- amorphous In-Zn oxide (In:Zn = 2:1), O atom (of a hydroxyl; neighbours In at 2.25 Å (which has 5 O), In at 2.29 Å (6 O), In at 2.32 Å (6 O); H at 0.971 Å; 0.97 Å from the defect) at interstitial H (charge +1; as a hydroxyl; nearest metals Zn at 2.4 Å, In at 2.6 Å, Zn at 2.8 Å, In at 2.9 Å and In at 2.9 Å): HSE06 on r2SCAN geometries (remark: such values missed their lab check; a learned potential made the glass) ¹⁷O quadrupole coupling constant (C_Q) -5.85 MHz, EFG asymmetry parameter η 0.49
- amorphous In-Zn oxide (In:Zn = 1:3), O atom (bonded to 2 In and 3 Zn; to 1 In and 3 Zn without the defect; 3.81 Å from the defect) at interstitial H (charge -1; as a hydroxyl; nearest metals In at 2.6 Å, Zn at 2.7 Å, In at 2.7 Å, Zn at 2.9 Å and Zn at 2.9 Å): r2SCAN (remark: such values missed their lab check; a learned potential made the glass; it may ionize in a larger cell; metals trap two of the electrons, and in HSE06 such forms are almost never as stable as charge +1; includes a lasting rearrangement of the glass) ¹⁷O quadrupole coupling constant (C_Q) -2.87 MHz, EFG asymmetry parameter η 0.65
- amorphous In-Ga-Zn oxide (In:Ga:Zn = 1:2:1), O atom (bonded to 1 In and 2 Ga; 3.09 Å from the defect) at an O vacancy (charge 0; the missing O was bonded to 2 In and 1 Ga; nearest metals Zn at 1.5 Å, Ga at 1.8 Å, In at 2.2 Å, In at 2.4 Å and In at 3.7 Å): HSE06 on r2SCAN geometries (remark: such values missed their lab check; a learned potential made the glass) ¹⁷O quadrupole coupling constant (C_Q) 6.02 MHz
- amorphous In-Ga-Zn oxide (In:Ga:Zn = 1:1:4), O atom (bonded to 2 Ga and 2 Zn; to 2 Ga and 1 Zn without the defect; 2.80 Å from the defect) at an O vacancy with one H 3.8 Å away (charge -1; as H on metal; the missing O was bonded to 1 In, 1 Ga and 2 Zn; the metals nearest to the vacant site are Zn at 1.6 Å, In at 1.6 Å, Zn at 2.1 Å, Zn at 2.4 Å and Ga at 2.9 Å): r2SCAN (remark: such values missed their lab check; a learned potential made the glass; it may ionize in a larger cell; metals trap two of the electrons, and in HSE06 such forms are almost never as stable as charge +1) ¹⁷O quadrupole coupling constant (C_Q) 3.31 MHz, EFG asymmetry parameter η 0.18
- amorphous In-Ga oxide (In:Ga = 3:1), O atom (bonded to 2 In and 1 Ga; 3.33 Å from the defect) at interstitial H (charge -1; as H on metal; nearest metals Ga at 1.7 Å, In at 2.3 Å, Ga at 2.9 Å, Ga at 3.2 Å and In at 3.3 Å): r2SCAN (remark: such values missed their lab check; a learned potential made the glass; usually not the lowest form at this charge) ¹⁷O quadrupole coupling constant (C_Q) 4.45 MHz, EFG asymmetry parameter η 0.77
- amorphous In-Ga-Zn-O (In:Ga:Zn = 3:2:1), O atom (bonded to 1 In and 2 Ga; 2.74 Å from the defect) at interstitial H (charge -1; as a hydroxyl; nearest metals In at 2.6 Å, In at 2.6 Å, Ga at 2.7 Å, In at 2.7 Å and Ga at 3.0 Å): LAK on r2SCAN geometries (remark: such values missed their lab check; a learned potential made the glass; it may ionize in a larger cell; metals trap two of the electrons, and in HSE06 such forms are almost never as stable as charge +1) ¹⁷O quadrupole coupling constant (C_Q) 6.01 MHz
- indium zinc oxide (amorphous, 5 In per 1 Zn), O atom (bonded to 4 In; 3.42 Å from the defect) at an O vacancy holding two H (charge +2; as one H on metal and a hydroxyl; the missing O was bonded to 2 In and 1 Zn; nearest metals Zn at 1.8 Å, In at 2.2 Å, In at 2.5 Å, In at 3.4 Å and In at 3.4 Å): r2SCAN (remark: such values missed their lab check; a learned potential made the glass; the sign means little, as η is near 1) ¹⁷O quadrupole coupling constant (C_Q) 1.58 MHz, EFG asymmetry parameter η 0.90
- amorphous In-Ga-Zn oxide (In:Ga:Zn = 2:1:2), O atom (neighbours Zn at 1.96 Å (which has 4 O), Ga at 2.04 Å (5 O), In at 2.11 Å (6 O), Zn at 2.24 Å (5 O); 3.94 Å from the defect) at an O vacancy holding two H (charge 0; as two H on metals; the missing O was bonded to 2 In and 1 Zn; nearest metals Zn at 2.0 Å, In at 2.1 Å, Zn at 2.9 Å, In at 3.1 Å and Zn at 3.4 Å): r2SCAN (remark: such values missed their lab check; a learned potential made the glass; includes a lasting rearrangement of the glass) ¹⁷O quadrupole coupling constant (C_Q) 3.08 MHz, EFG asymmetry parameter η 0.64
- amorphous In-Ga-Zn-O (In:Ga:Zn = 3:1:2), O atom (bonded to 3 In and 1 Zn; 3.63 Å from the defect) at interstitial H (charge +1; as a hydroxyl; nearest metals Zn at 2.5 Å, In at 2.5 Å, In at 2.8 Å, In at 2.9 Å and Ga at 2.9 Å): LAK on r2SCAN geometries (remark: such values missed their lab check; a learned potential made the glass) ¹⁷O quadrupole coupling constant (C_Q) -1.45 MHz
- gallium zinc oxide (amorphous, 1 Ga per 1 Zn), O atom (bonded to 2 Ga and 1 Zn; 2.85 Å from the defect) at interstitial H (charge -1; as a hydroxyl; nearest metals Zn at 2.3 Å, Zn at 2.5 Å, Zn at 2.6 Å, Zn at 2.6 Å and Ga at 2.8 Å): HSE06 on r2SCAN geometries (remark: such values missed their lab check; a learned potential made the glass; metals trap two of the electrons) ¹⁷O quadrupole coupling constant (C_Q) 6.07 MHz
- gallium zinc oxide (amorphous, 2 Ga per 1 Zn), O atom (bonded to 3 Ga; 3.55 Å from the defect) at interstitial H (charge +1; as a hydroxyl; nearest metals Ga at 2.3 Å, Zn at 2.4 Å, Ga at 2.5 Å, Ga at 2.5 Å and Zn at 2.6 Å): HSE06 on r2SCAN geometries (remark: such values missed their lab check; a learned potential made the glass) ¹⁷O quadrupole coupling constant (C_Q) 6.40 MHz
- indium zinc oxide (amorphous, 1 In per 5 Zn), O atom (bonded to 4 Zn; 3.01 Å from the defect) at interstitial H (charge -1; as a hydroxyl; nearest metals Zn at 2.3 Å, Zn at 2.5 Å, Zn at 2.5 Å, Zn at 2.5 Å and In at 2.8 Å): HSE06 on r2SCAN geometries (remark: such values missed their lab check; a learned potential made the glass; it may ionize in a larger cell; metals trap two of the electrons, and in HSE06 such forms are almost never as stable as charge +1; includes a lasting rearrangement of the glass) ¹⁷O quadrupole coupling constant (C_Q) 2.90 MHz
- amorphous In-Ga-Zn-O (In:Ga:Zn = 1:1:2), O atom (bonded to 1 In and 2 Ga at 1.81 to 2.19 Å), non-defective cell, melt-quench realization 8: r2SCAN with semicore states (remark: such values missed their lab check; a learned potential made the glass) ¹⁷O quadrupole coupling constant (C_Q) 5.66 MHz
- amorphous In-Ga-Zn oxide (In:Ga:Zn = 5:1:3), O atom (bonded to 4 In at 2.02 to 2.23 Å), defect-free, quenched sample 5: r2SCAN with semicore states (remark: such values missed their lab check; a learned potential made the glass) ¹⁷O quadrupole coupling constant (C_Q) -2.27 MHz
- indium gallium oxide (amorphous, 1 In per 1 Ga), O atom (bonded to 3 In and 1 Ga; 3.42 Å from the defect) at an O vacancy (charge +2; the missing O was bonded to 3 Ga; nearest metals Ga at 2.0 Å, Ga at 2.2 Å, Ga at 2.3 Å, Ga at 3.2 Å and In at 3.5 Å): LAK on r2SCAN geometries (remark: such values missed their lab check; a learned potential made the glass) ¹⁷O quadrupole coupling constant (C_Q) -1.90 MHz
- indium gallium oxide (amorphous, 1 In per 2 Ga), O atom (bonded to 3 Ga; 2.70 Å from the defect) at an O vacancy (charge 0; the missing O was bonded to 1 In and 2 Ga; nearest metals In at 1.6 Å, Ga at 1.7 Å, Ga at 2.4 Å, Ga at 3.2 Å and Ga at 3.7 Å): HSE06 on r2SCAN geometries (remark: such values missed their lab check; a learned potential made the glass) ¹⁷O quadrupole coupling constant (C_Q) 5.25 MHz
- amorphous In-Ga-Zn oxide (In:Ga:Zn = 2:3:1), O atom (bonded to 3 In and 1 Ga at 2.08 to 2.22 Å), defect-free, quenched sample 7: r2SCAN with semicore states (remark: such values missed their lab check; a learned potential made the glass) ¹⁷O quadrupole coupling constant (C_Q) -1.85 MHz
- amorphous In-Zn oxide (In:Zn = 1:2), O atom (bonded to 3 In and 1 Zn; 2.89 Å from the defect) at an O vacancy (charge +2; the missing O was bonded to 3 In and 1 Zn; nearest metals In at 2.2 Å, Zn at 2.2 Å, In at 2.5 Å, In at 2.5 Å and Zn at 3.2 Å): LAK on r2SCAN geometries (remark: such values missed their lab check; a learned potential made the glass; includes a lasting rearrangement of the glass) ¹⁷O quadrupole coupling constant (C_Q) -3.43 MHz
- indium gallium oxide (amorphous, 2 In per 1 Ga), O atom (bonded to 3 In at 2.06 to 2.20 Å), non-defective cell, melt-quench realization 4: LAK on r2SCAN geometries (remark: such values missed their lab check; a learned potential made the glass) ¹⁷O quadrupole coupling constant (C_Q) 4.21 MHz
- amorphous In-Ga-Zn-O (In:Ga:Zn = 1:4:1), O atom (neighbours Ga at 1.87 Å (which has 4 O), Ga at 1.87 Å (4 O), Ga at 1.88 Å (5 O); 3.82 Å from the defect) at an O vacancy holding one H (charge +1; as H on metal; the missing O was bonded to 1 In and 2 Ga; nearest metals Ga at 2.0 Å, In at 2.1 Å, Ga at 2.2 Å, Ga at 3.1 Å and In at 3.6 Å): r2SCAN (remark: such values missed their lab check; a learned potential made the glass) ¹⁷O quadrupole coupling constant (C_Q) 6.15 MHz, EFG asymmetry parameter η 0.23
- amorphous In-Ga-Zn-O (In:Ga:Zn = 4:2:3), O atom (bonded to 3 In and 1 Zn; 3.39 Å from the defect) at interstitial H (charge +1; as a hydroxyl; nearest metals In at 2.6 Å, In at 2.7 Å, In at 2.8 Å, In at 2.9 Å and Ga at 3.1 Å): LAK on r2SCAN geometries (remark: such values missed their lab check; a learned potential made the glass) ¹⁷O quadrupole coupling constant (C_Q) -2.31 MHz
- amorphous In-Ga-Zn-O (In:Ga:Zn = 2:1:3), O atom (bonded to 1 Ga and 3 Zn; to 1 Ga and 2 Zn without the defect; 2.42 Å from the defect) at interstitial H (charge -1; as H on metal; nearest metals Ga at 1.6 Å, In at 1.9 Å, Zn at 2.7 Å, Zn at 3.0 Å and Ga at 3.2 Å): HSE06 on r2SCAN geometries (remark: such values missed their lab check; a learned potential made the glass; usually not the lowest form at this charge) ¹⁷O quadrupole coupling constant (C_Q) 1.66 MHz
- indium gallium oxide (amorphous, 1 In per 5 Ga), O atom (bonded to 1 In and 2 Ga; 2.61 Å from the defect) at interstitial H (charge -1; as H on metal; nearest metals In at 1.8 Å, Ga at 2.5 Å, Ga at 2.7 Å, Ga at 2.9 Å and Ga at 3.0 Å): HSE06 on r2SCAN geometries (remark: such values missed their lab check; a learned potential made the glass; usually not the lowest form at this charge) ¹⁷O quadrupole coupling constant (C_Q) 5.96 MHz
- low-density non-crystalline InGaZnO4 (mass density 5.24 g/cm³), O atom (bonded to 1 In and 2 Zn; 2.15 Å from the defect) at interstitial H (charge +1; as a hydroxyl; nearest metals Zn at 2.5 Å, In at 2.7 Å, Zn at 3.0 Å, Zn at 3.1 Å and Ga at 3.4 Å): HSE06 on r2SCAN geometries (remark: such values missed their lab check; a learned potential made the glass; includes a lasting rearrangement of the glass; the sign means little, as η is near 1) ¹⁷O quadrupole coupling constant (C_Q) -2.59 MHz
- amorphous In-Ga-Zn oxide (In:Ga:Zn = 5:1:6), O atom (bonded to 1 In and 3 Zn; 3.49 Å from the defect) at interstitial H (charge -1; as a hydroxyl; nearest metals Ga at 2.4 Å, In at 2.5 Å, Ga at 2.5 Å, Zn at 2.6 Å and Zn at 2.6 Å): LAK on r2SCAN geometries (remark: such values missed their lab check; a learned potential made the glass; it may ionize in a larger cell; metals trap two of the electrons, and in HSE06 such forms are almost never as stable as charge +1; includes a lasting rearrangement of the glass) ¹⁷O quadrupole coupling constant (C_Q) -4.37 MHz
- gallium zinc oxide (amorphous, 5 Ga per 1 Zn), O atom (bonded to 3 Ga at 1.85 to 1.97 Å), non-defective cell, melt-quench realization 3: LAK on r2SCAN geometries (remark: such values missed their lab check; a learned potential made the glass) ¹⁷O quadrupole coupling constant (C_Q) 3.22 MHz
- amorphous In-Ga-Zn-O (In:Ga:Zn = 1:3:6), O atom (bonded to 4 Zn; 2.83 Å from the defect) at interstitial H (charge -1; as H on metal; nearest metals In at 1.8 Å, Zn at 1.9 Å, Zn at 2.5 Å, Zn at 3.0 Å and Zn at 3.0 Å): HSE06 on r2SCAN geometries (remark: such values missed their lab check; a learned potential made the glass; usually not the lowest form at this charge) ¹⁷O quadrupole coupling constant (C_Q) -1.45 MHz
- amorphous In-Ga-Zn-O (In:Ga:Zn = 3:1:1), O atom (bonded to 1 In, 1 Ga and 1 Zn; 3.92 Å from the defect) at an O vacancy holding one H (charge -1; as H on metal; the missing O was bonded to 2 In and 2 Zn; nearest metals Zn at 1.7 Å, Zn at 1.9 Å, In at 2.4 Å, Zn at 2.5 Å and Ga at 3.2 Å): r2SCAN (remark: such values missed their lab check; a learned potential made the glass; it may ionize in a larger cell; metals trap two of the electrons, and in HSE06 such forms are almost never as stable as charge +1; includes a lasting rearrangement of the glass) ¹⁷O quadrupole coupling constant (C_Q) -3.69 MHz, EFG asymmetry parameter η 0.61
- Ga2O3 (amorphous), O atom (bonded to 3 Ga; 2.64 Å from the defect) at an O vacancy with one H 3.0 Å away (charge -1; as H on metal; the missing O was bonded to 3 Ga; the metals nearest to the vacant site are Ga at 1.0 Å, Ga at 1.8 Å, Ga at 2.5 Å, Ga at 3.0 Å and Ga at 3.2 Å): r2SCAN (remark: such values missed their lab check; a learned potential made the glass; metals trap two of the electrons; includes a lasting rearrangement of the glass) ¹⁷O quadrupole coupling constant (C_Q) 6.58 MHz, EFG asymmetry parameter η 0.17
- gallium zinc oxide (amorphous, 1 Ga per 5 Zn), O atom (bonded to 4 Zn; 3.07 Å from the defect) at an O vacancy holding one H (charge +1; as H on metal; the missing O was bonded to 1 Ga and 2 Zn; nearest metals Ga at 1.7 Å, Zn at 1.9 Å, Zn at 2.1 Å, Ga at 3.2 Å and Zn at 3.2 Å): HSE06 on r2SCAN geometries (remark: such values missed their lab check; a learned potential made the glass) ¹⁷O quadrupole coupling constant (C_Q) -2.04 MHz
- amorphous In-Ga-Zn-O (In:Ga:Zn = 10:1:1), O atom (bonded to 3 In; 3.74 Å from the defect) at interstitial H (charge +1; as a hydroxyl; nearest metals Zn at 2.5 Å, In at 2.8 Å, In at 2.9 Å, In at 2.9 Å and In at 3.0 Å): HSE06 on r2SCAN geometries (remark: such values missed their lab check; a learned potential made the glass) ¹⁷O quadrupole coupling constant (C_Q) 6.07 MHz
- amorphous Ga-Zn oxide (Ga:Zn = 1:2), O atom (bonded to 1 Ga and 3 Zn; to 1 Ga and 2 Zn without the defect; 3.96 Å from the defect) at interstitial H (charge -1; as a hydroxyl; nearest metals Zn at 2.2 Å, Zn at 2.4 Å, Zn at 2.5 Å, Zn at 2.6 Å and Zn at 2.7 Å): r2SCAN (remark: such values missed their lab check; a learned potential made the glass; metals trap two of the electrons, and in HSE06 such forms are almost never as stable as charge +1; includes a lasting rearrangement of the glass) ¹⁷O quadrupole coupling constant (C_Q) -3.22 MHz, EFG asymmetry parameter η 0.46